trigonal Pb2SnS3 (P-3m1, No. 164) | DFT (PBEsol) | lattice constant a: 4.137 Å | lattice constant c: 10.13 Å | density: 6.959 g/cm³ | mean distance to the nearest neighbour: 2.913 Å
tetragonal NbGeAs (P4/nmm, No. 129) | MACE-MPA-0 (machine-learned potential) | formation energy: -0.46 eV/atom
Ag3Tl3TeSe5 (Cm) | r²SCAN+SOC (remark: doubtful: it includes the strain energy of another functional's geometry) | formation energy: -0.17 eV/atom
V3W5 (Im-3m), +0.75% biaxial strain in the (110) plane | DFT (r2SCAN) (remark: without LO-TO splitting) | highest zone-center phonon frequency: 302 cm-1
zinc-blende SiGe (F-43m), +2.4% biaxial strain in the (111) plane | GFN1-xTB (tight binding) | volume: 23.9 Å³/atom
cubic Hf3TaP (Pm-3m, No. 221) | hybrid DFT (HSE06) | volume: 21.7 Å³/atom
hexagonal SrCuAs (P63/mmc, No. 194) | DFT (r2SCAN) | volume: 22.4 Å³/atom
monoclinic CaTa2O6 (C2/m, No. 12) | DFT (r2SCAN) | shear modulus (Hill average): 56.76 GPa | Young's modulus (Hill average): 144.9 GPa | highest zone-centre vibration of the computed cell: 863.6 cm⁻¹ | Poisson's ratio (Hill average): 0.277 | longitudinal speed of sound in a polycrystal: 5.246 km/s | transverse speed of sound in a polycrystal: 2.915 km/s
rhombohedral ZnSb2Se (R3m, No. 160) | HSE06+D3(BJ) | computed band gap: 0.41 eV
cubic CdHfF6 (Fm-3m, No. 225) | hybrid DFT (HSE06) | computed smallest direct gap: 8.438 eV
orthorhombic LaTiC (Pmmn, No. 59) | DFT (PBEsol) | lowest optical phonon at the zone centre (negative if imaginary): 81.45 cm⁻¹ | electron-phonon coupling constant λ: 0.631 | electrons' mean free path at 300 K: 2.485 nm
trigonal Ga4Al4TeSe7 (P3m1, No. 156) | rVV10 | mean electron effective mass: 0.11 m_e
monoclinic LaGaSe2 (Pm, No. 6) | MACE-MPA-0 (machine-learned potential) | formation energy: -1.39 eV/atom
orthorhombic TiV2Ru (Immm, No. 71) | PET-MAD-S 1.6 (machine-learned potential) | bulk modulus: 175 GPa
ZrNiCuAl (F-43m) | hybrid DFT (HSE06) | density of states within about 0.2 eV of the Fermi level: 0.279 states/eV per atom | mean Fermi velocity: 5.142 10⁵ m/s
tetragonal AgCuPS4 (I-4, No. 82), -3% biaxial strain in the (001) plane | PET-OMAD-S (machine-learned potential) | volume: 20.5 Å³/atom